Simulation summary

| crystal | symmetry | system | theory | remark | result |
|---|---|---|---|---|---|
| gas-phase reaction [PbI2]2 → 2 PbI2 | - | - | PBE0-D3(BJ) | not checked against measurements | reaction enthalpy for dissociation at 298 K 118.6 kJ/mol; molar reaction entropy Δ_rS_m at 298 K and 1 bar 183 J/(mol K) |
| gaseous ScCl3(SMe2) | - | name: trichloro(dimethyl sulfide)scandium | ωB97M-V//ωB97X-D3(BJ) | - | E(cation, optimized) − E(cation, neutral geometry) -1.14 eV; energy of the optimised anion relative to the vertically formed anion -0.62 eV |
| low-density amorphous InGaZnO$_{4}$ (4.75 g/cm³) | - | O atom (bonded to 1 In, 1 Ga and 1 Zn; 3.92 Å from the defect) (the higher in coupling of 2 such) at interstitial H (charge +1; as a hydroxyl; nearest metals Zn at 2.5 Å, Ga at 2.6 Å, Zn at 2.6 Å, In at 2.6 Å and In at 2.8 Å) | r2SCAN | such values missed their lab check; a learned potential made the glass | ¹⁷O C_Q 4.25 MHz; asymmetry η$_{Q}$ of the quadrupole coupling tensor 0.20 |
| ZrO2 | Pca21 | interstitial Mo | HSE06 | this charge state isn't settled | d$_{min}$(Mo–O), q = +6 1.83 Å; d$_{min}$(Mo–O), q = +5 1.85 Å; d$_{min}$(Mo–O), q = +4 1.93 Å; d$_{min}$(Mo–O), q = +3 2.01 Å; d$_{min}$(Mo–O), q = +2 2.03 Å; d$_{min}$(Mo–O), q = +1 2.08 Å |
| substitutional N at the O site in a-InGaZnO with In:Ga:Zn = 5:1:3 | - | original O-site coordination: 1 Ga + 3 In at 1.88, 2.16, 2.18 and 2.23 Å, respectively | HSE06 | a learned potential made the glass; not checked against measurements, and a related check on crystals missed; one site in one model | (+/-) level relative to the valence band maximum 1.60 eV |
| reaction MoCp(CO)2(NO)* → Mo(cyclo[CCHCHCHCH])(CO)2(NO)* + H* on Mo(110) | - | - | harmonic transition-state theory on r2SCAN+rVV10//rev-vdW-DF2 | the same calculation in rev-vdW-DF2 missed its lab check on barriers; a ligand is bound by another atom than usual; it probably has a faster way to split | log10 of the reverse reaction rate per site in s⁻¹ at unit coverages and 300 °C -9.1 |
| the product complex of the gas-phase ligand exchange Rh(C2H4)2(acac) + AlH3 → RhH(C2H4)2 + AlH2(acac) | - | singlet; acac: acetylacetonate | ωB97X-D3(BJ) | - | ΔS with respect to the free reactants at 298 K and 1 bar -150.5 J/(mol K); Rh–Al bond length (additional bond between the reactants) 2.45 Å; order of the additional rhodium-aluminum bond between the two reacting species from Mayer analysis 0.50; Rh–H bond length (additional bond between the reactants) 1.73 Å; order of the additional rhodium-hydrogen bond between the two reacting species from Mayer analysis 0.42; C–Al bond length (additional bond between the reactants) 2.72 Å |
| interstitial Sb in OSG (SiCOH) (a quarter of bridging linkages CH$_{2}$) | - | charge state 0, averaged over the lowest-energy site in each cell | HSE06 on r2SCAN geometries | not checked against measurements; the glass is a bond-switching model | E$_{sol}$ (ref. free Sb atom) -0.32 eV |
| HfZrO4 | Pc | F on O's site next to a vacancy of Zr, an ordered alloy, in its lowest form at each charge | HSE06 | not checked against measurements | Ω$_{rel}$ for q = -3 with E$_{F}$ at the valence-band maximum 7.3 Å^3; relaxation volume for q = -3, E$_{F}$ at the CBM 2.0 Å^3; linear strain dependence of the formation energy under in-plane biaxial tension on (001), defect charge -3, Fermi level pinned at the valence band edge -68 meV/%; slope of defect formation energy vs. tensile strain, uniaxial stress along [100], charge -3, Fermi level at the valence band edge 33 meV/% |
| gaseous TaI5 in the saturated vapor over solid Ta2I10 | - | hypothetical molecular crystal isostructural with the Nb analogue, space group P$\bar{1}$, 1 f.u. per primitive cell | rev-vdW-DF2 | this method missed its lab check on differences between like compounds; melting and decomposition are ignored; the crystal's vibrations may need more k-points; this functional's sublimation energies depend on the pseudopotentials | mole fraction at the temperature giving a vapor pressure of 1 Torr 1 |
| diamond cubic Si | - | zirconium in an interstitial position (Zr$_\text{i}$), in the lowest-lying minimum on its diffusion path | HSE06 | the same calculation in r2SCAN missed its lab check | principal value of the isotropic elastic dipole tensor, P, for q = +1 and E$_{F}$ = E$_{VBM}$ (positive = expansive) 9.6 eV |
| NiAl | Pm$\bar{3}$m | randomly placed Ni atoms on Al sites, concentration 24% on the aluminum sublattice, 11.8 per 100 sites overall, frozen ions, orientationally averaged | PBEsol + Kubo-Greenwood | not checked against measurements; a cell changed shape, which a film might not allow | residual resistivity ρ$_{0}$ 34.9 micro-ohm cm; specific residual resistivity of the defects ρ$_{0}$/c 3.0 μΩ cm per % of sites |